First-principles data

At the DFT-r2SCAN level, tetragonal CoRu3Sc4 [I4/mmm, no. 139] shows an average volume per atom of 16 Å³/atom. At the vdW-DF3-opt1 level, monoclinic PdS6Ta2 [C2/m, no. 12] shows an average DOS within approximately ±0.4 eV of the Fermi level of 0.150 states/eV per atom. According to BEEF-vdW, a rhombohedral Cu6Zn(11-20) slab [R-3, no. 148] (d_slab = 10.1 Å) has a vacuum work function of 4.6 eV. According to DFT-PBEsol, a monoclinic TaW5(110) slab [C2/m, no. 12] (d_slab = 6.0 Å) has an average DOS within approximately ±0.2 eV of the Fermi level of 0.885 states/eV per atom.